When missing O atom with N added, near the boundary of amorphous SiO2 on amorphous InGaZnO4 (2.2 Å into the a-InGaZnO4 from interface 2) is calculated with DFT-r2SCAN (remark: one site in one model; the glass itself may hold the carrier; the passivant doesn't stay bonded at the defect; includes a wider rearrangement of the stack; an unsure charge correction; the same calculation in HSE06 missed its lab check), the thermodynamic charge-state transition energy (+5/+4) measured from the valence band top of amorphous InGaZnO4 is 0.63 eV and the thermodynamic charge-state transition energy (+4/0) measured from the valence band top of amorphous InGaZnO4 is 0.93 eV.
We ran TASK on N substituting for O near the a-Al2O3/a-InGaZnO4 interface (interface 2, depth 5.2 Å into a-Al2O3, 3 aluminum neighbors) (remark: one site in one model; a metastable level in HSE06; includes a wider rearrangement of the stack; not converged with the cell's size; an unsure charge correction; the same calculation in HSE06 missed its lab check) and found that its thermodynamic charge-state transition energy (+3/+2) measured from the valence band top of amorphous InGaZnO4 is 1.10 eV.